Computed values

Formula  Space group  System  Method  Result
C12H8AgN5O3  C2  at 4.5 GPa  r2SCAN+D3(BJ)  largest H–ligand distance in the first coordination shell 1.079 angstrom; relative volume change -15.77 %
C20H17N3O3  P1, triclinic  at 0.5 GPa  rVV10  largest H–ligand distance in the first coordination shell 1.101 angstrom; relative volume change -3.338 %
C25H20BrNO3  P1, triclinic  at 1.5 GPa  rVV10  largest H–ligand distance in the first coordination shell 1.103 angstrom; relative volume change -7.901 %
C20H16Br4FeS8Se8  P-1, triclinic  -0.5% uniaxial strain along [010]  rVV10  largest H–ligand distance in the first coordination shell 1.100 angstrom
C6H6N2OS2  P21  at 0.5 GPa  r2SCAN+D3(BJ)  largest H–ligand distance in the first coordination shell 1.084 angstrom; relative volume change -3.430 %
C10H4N2S2  P-1, triclinic  at 4 GPa  r2SCAN+D3(BJ)  largest H–ligand distance in the first coordination shell 1.080 angstrom; relative volume change -15.58 %
C16H4Cl4N4  P-1, triclinic  +0.5% biaxial strain in the (010) plane  r2SCAN+D3(BJ)  largest H–ligand distance in the first coordination shell 1.083 angstrom
C8H6Te2  P21/c  at 1 GPa  HSE06+D3  largest H–ligand distance in the first coordination shell 1.087 angstrom; relative volume change -8.861 %